Computed values

Task: estimate the r2SCAN+U result for hexagonal CrB3O6 in P6_3/m.
Answer: E_form -2.5 eV/atom

Task: estimate the DFT (PBE) result for orthorhombic LiBeBr3 in Cmc2_1.
Answer: theoretical bandgap 4.6 eV

Task: estimate the r2SCANh result for cubic Sr2LaAsO6 in Fm-3m.
Answer: net magnetization 0.0 μB/atom

Q: What does r2SCAN+U give for triclinic Rb3NiO2(O2)2 in P-1?
A: The maximum local magnetic moment is 0.78 μ_B, the magnetization is 0.06 T and the E(lowest non-FM order) − E(FM) is -1 meV per magnetic atom.

Task: estimate the DFT (PBE) result for LiSrSb in P-62m.
Answer: net magnetization 0.0 μB/atom

Task: estimate the DFT (r2SCAN) result for CsFeF4 in I41/a.
Answer: E_form -2.7 eV/atom

Task: estimate the DFT (r2SCAN) result for hexagonal Ba2GaSi3 in P6/mmm.
Answer: E_form -0.5 eV/atom

Task: estimate the r2SCAN+U result for NiVO4 in Cmcm.
Answer: mass density 4.31 g/cm^3